Simulation summary

We ran LDA on Ba2BiTaO6 (P4/mmm) and found that its V/N is 15.3 Å³/atom.
We ran GGA-PBE on Al3In2N5 (R-3m) and found that its cell length a is 3.057 Å, its lattice parameter c is 38.00 Å, its density ρ is 6.164 g/cm^3, its mean nearest-neighbour distance is 2.130 Å, its shortest N–neighbor distance in the first coordination shell is 2.083 Å and its d_max from N to its first coordination shell is 2.300 Å.